Computed values

Ti at a Sc site of the [11̄0] Σ3 (112) symmetric tilt grain boundary in ordered L1_2 Al₃Sc, energetically preferred site, 1.64 nm² of boundary area per solute atom by DFT (r2SCAN) => shortest Ti-Al distance from the solute 2.71 Å, Bader charge of the Ti solute 0.87 e, Hirshfeld magnetic moment of the Ti solute 0.00 μB, Voronoi volume of the Ti solute 15.9 Å³